Q: What does r²SCAN give for a Zn atom (bonded to 4 O at 1.94 to 1.99 Å) in amorphous indium-zinc oxide (1:3 In:Zn) (defect-free, quenched sample 6) (remark: such values missed their lab check; a learned potential made the glass)?
A: The C_Q(⁶⁷Zn) is -12.0 MHz and the η<sub>Q</sub> is 0.28.

Q: What does LAK on r²SCAN geometries give for a Zn atom (bonded to 3 O; to 4 O without the defect; 2.71 Å from the defect) at an O vacancy holding one H (charge +1; as H on metal; the missing O was bonded to 4 Zn; nearest metals Zn at 1.8 Å, Zn at 2.1 Å, Zn at 2.7 Å, Zn at 2.8 Å and Ga at 3.5 Å) in amorphous phase of In-Ga-Zn-O with 1:3:6 cation stoichiometry (remark: such values missed their lab check; a learned potential made the glass)?
A: The C_Q(⁶⁷Zn) is 51.0 MHz.

Q: What does LAK on r²SCAN geometries give for a Zn atom (bonded to 3 O; to 4 O without the defect; 1.68 Å from the defect) at an O vacancy (charge 0; the missing O was bonded to 2 In and 2 Zn; nearest metals In at 1.7 Å, Zn at 1.7 Å, In at 2.4 Å, Zn at 2.7 Å and Zn at 3.1 Å) in amorphous phase of In-Ga-Zn-O with 5:1:6 cation stoichiometry (remark: such values missed their lab check; a learned potential made the glass)?
A: The C_Q(⁶⁷Zn) is 28.9 MHz.

Task: estimate the LAK on r²SCAN geometries result for a Zn atom (bonded to 4 O; 3.81 Å from the defect) at an O vacancy holding one H (charge -1; as H on metal; the missing O was bonded to 1 In and 3 Zn; nearest metals Zn at 1.6 Å, Zn at 1.9 Å, In at 2.1 Å, Zn at 2.5 Å and Zn at 3.1 Å) in amorphous indium-zinc oxide (1:5 In:Zn) (remark: such values missed their lab check; a learned potential made the glass; it may ionize in a larger cell; metals trap two of the electrons, and in HSE06 such forms are almost never as stable as charge +1).
Answer: C_Q(⁶⁷Zn) 27.1 MHz

Q: What does r²SCAN give for a Zn atom (bonded to 4 O; 3.42 Å from the defect) at an O vacancy holding two H (charge +2; as one H on metal and a hydroxyl; the missing O was bonded to 2 Ga and 1 Zn; nearest metals Ga at 1.7 Å, Zn at 2.0 Å, Ga at 2.9 Å, Zn at 3.0 Å and Ga at 3.3 Å) in amorphous gallium-zinc oxide (1:5 Ga:Zn) (remark: such values missed their lab check; a learned potential made the glass; the sign means little, as η is near 1)?
A: The C_Q(⁶⁷Zn) is 21.3 MHz and the η<sub>Q</sub> is 0.92.

Task: estimate the HSE06 on r²SCAN geometries result for a Zn atom (bonded to 4 O; 2.62 Å from the defect) at an O vacancy holding two H (charge +2; as one H on metal and a hydroxyl; the missing O was bonded to 2 Ga and 1 Zn; nearest metals Ga at 1.9 Å, Ga at 1.9 Å, Ga at 2.9 Å, Zn at 3.0 Å and Zn at 3.3 Å) in amorphous gallium-zinc oxide (1:2 Ga:Zn) (remark: such values missed their lab check; a learned potential made the glass; the sign means little, as η is near 1).
Answer: C_Q(⁶⁷Zn) -29.3 MHz

Task: estimate the HSE06 on r²SCAN geometries result for a Zn atom (bonded to 4 O; 3.88 Å from the defect) at an O vacancy (charge +2; the missing O was bonded to 1 In, 1 Ga and 2 Zn; nearest metals Zn at 2.1 Å, Zn at 2.3 Å, In at 2.4 Å, Ga at 2.4 Å and Zn at 3.3 Å) in amorphous phase of In-Ga-Zn-O with 2:1:3 cation stoichiometry (remark: such values missed their lab check; a learned potential made the glass).
Answer: C_Q(⁶⁷Zn) -32.7 MHz

Task: estimate the LAK on r²SCAN geometries result for a Zn atom (neighbours O at 1.92, 1.95 and 1.99 Å; H at 1.63 Å; nearest metal Zn at 2.80 Å; 1.63 Å from the defect) at an O vacancy holding one H (charge -1; as H on metal; the missing O was bonded to 4 Zn; nearest metals Zn at 1.8 Å, Zn at 1.8 Å, Zn at 2.0 Å, Zn at 2.1 Å and Zn at 2.9 Å) in amorphous indium-zinc oxide (1:2 In:Zn) (remark: such values missed their lab check; a learned potential made the glass; it may ionize in a larger cell; metals trap two of the electrons, and in HSE06 such forms are almost never as stable as charge +1; the sign means little, as η is near 1).
Answer: C_Q(⁶⁷Zn) -10.4 MHz and η<sub>Q</sub> 0.97

Q: What does HSE06 on r²SCAN geometries give for a Zn atom (bonded to 4 O at 1.91 to 2.08 Å) (the higher in coupling of 2 such) in amorphous Ga-Zn oxide (Ga:Zn = 1:1) (defect-free, quenched sample 8) (remark: such values missed their lab check; a learned potential made the glass)?
A: The C_Q(⁶⁷Zn) is 25.0 MHz.

Task: estimate the HSE06 on r²SCAN geometries result for a Zn atom (neighbours O at 1.95, 2.05, 2.05 and 2.19 Å; H at 1.89 Å; nearest metal In at 3.06 Å; 1.89 Å from the defect) at an O vacancy holding one H (charge +1; as H on metal; the missing O was bonded to 3 In and 1 Zn; nearest metals In at 1.8 Å, In at 2.0 Å, Zn at 2.2 Å, In at 2.4 Å and In at 3.4 Å) in amorphous indium-zinc oxide (5:1 In:Zn) (remark: such values missed their lab check; a learned potential made the glass; includes a lasting rearrangement of the glass).
Answer: C_Q(⁶⁷Zn) 15.4 MHz and η<sub>Q</sub> 0.82

Task: estimate the HSE06 on r²SCAN geometries result for a Zn atom (bonded to 4 O; 3.36 Å from the defect) at an O vacancy (charge 0; the missing O was bonded to 3 Ga; nearest metals Ga at 1.5 Å, Ga at 1.9 Å, Ga at 2.2 Å, Ga at 3.1 Å and Zn at 3.4 Å) in amorphous gallium-zinc oxide (2:1 Ga:Zn) (remark: such values missed their lab check; a learned potential made the glass; includes a lasting rearrangement of the glass).
Answer: C_Q(⁶⁷Zn) 21.8 MHz

Q: What does LAK on r²SCAN geometries give for a Zn atom (bonded to 4 O; 3.20 Å from the defect) at interstitial H (charge -1; as a hydroxyl; nearest metals Zn at 2.2 Å, Ga at 2.2 Å, In at 2.7 Å, Zn at 2.8 Å and Ga at 3.1 Å) in amorphous In-Ga-Zn oxide (In:Ga:Zn = 1:2:1) (remark: such values missed their lab check; a learned potential made the glass; metals trap two of the electrons, and in HSE06 such forms are almost never as stable as charge +1)?
A: The C_Q(⁶⁷Zn) is 24.5 MHz.

Q: What does r²SCAN give for a Zn atom (bonded to 4 O; 3.65 Å from the defect) at interstitial H (charge -1; as H on metal; nearest metals Zn at 1.6 Å, Zn at 1.8 Å, Zn at 3.0 Å, Zn at 3.6 Å and Ga at 3.7 Å) in amorphous phase of In-Ga-Zn-O with 3:1:2 cation stoichiometry (remark: such values missed their lab check; a learned potential made the glass; usually not the lowest form at this charge; includes a lasting rearrangement of the glass)?
A: The C_Q(⁶⁷Zn) is 12.9 MHz and the η<sub>Q</sub> is 0.68.

Task: estimate the LAK on r²SCAN geometries result for a Zn atom (bonded to 4 O; 3.89 Å from the defect) at an O vacancy holding one H (charge +1; as H on metal; the missing O was bonded to 1 In and 2 Zn; nearest metals Zn at 1.9 Å, Zn at 1.9 Å, In at 2.8 Å, Ga at 3.2 Å and Ga at 3.4 Å) in amorphous phase of In-Ga-Zn-O with 1:1:2 cation stoichiometry (remark: such values missed their lab check; a learned potential made the glass).
Answer: C_Q(⁶⁷Zn) 31.7 MHz

Q: What does HSE06 on r²SCAN geometries give for a Zn atom (bonded to 5 O at 1.97 to 2.21 Å) in non-crystalline InGaZnO<sub>4</sub> formed by cooling at 3 kelvin per picosecond (defect-free, quenched sample 6) (remark: such values missed their lab check; a learned potential made the glass)?
A: The C_Q(⁶⁷Zn) is 12.2 MHz.

Task: estimate the LAK on r²SCAN geometries result for a Zn atom (bonded to 4 O; 3.00 Å from the defect) at an O vacancy holding one H (charge -1; as H on metal; the missing O was bonded to 3 In; nearest metals In at 1.9 Å, In at 2.0 Å, In at 2.7 Å, Zn at 3.0 Å and Zn at 3.1 Å) in amorphous indium-zinc oxide (2:1 In:Zn) (remark: such values missed their lab check; a learned potential made the glass; it may ionize in a larger cell; metals trap two of the electrons, and in HSE06 such forms are almost never as stable as charge +1).
Answer: C_Q(⁶⁷Zn) -17.7 MHz

Q: What does LAK on r²SCAN geometries give for a Zn atom (bonded to 4 O; 2.34 Å from the defect) at interstitial H (charge +1; as a hydroxyl; nearest metals Ga at 2.3 Å, Zn at 2.3 Å, Ga at 2.7 Å, Ga at 3.0 Å and Ga at 3.6 Å) in amorphous gallium-zinc oxide (5:1 Ga:Zn) (remark: such values missed their lab check; a learned potential made the glass)?
A: The C_Q(⁶⁷Zn) is -16.4 MHz.

Task: estimate the LAK on r²SCAN geometries result for a Zn atom (bonded to 4 O; 2.77 Å from the defect) at an O vacancy holding two H (charge +2; as one H on metal and a hydroxyl; the missing O was bonded to 2 In and 1 Zn; nearest metals In at 1.8 Å, Zn at 2.5 Å, Zn at 2.7 Å, In at 2.8 Å and Zn at 3.2 Å) in amorphous In-Ga-Zn oxide (In:Ga:Zn = 2:1:2) (remark: such values missed their lab check; a learned potential made the glass; the structure isn't a minimum in HSE06; includes a lasting rearrangement of the glass).
Answer: C_Q(⁶⁷Zn) -22.5 MHz